CoCp(CO) adsorbed on Co(0001) by rev-vdW-DF2 => shortest bond from adsorbate Co to surface Co 2.31 Å, shortest bond from adsorbate C to surface Co 2.04 Å, shortest bond from adsorbate O to surface Co 2.08 Å, longest Co-C bond length within the adsorbate 2.12 Å, C-C bond length within the adsorbate 1.43 Å, C-O bond length within the adsorbate 1.25 Å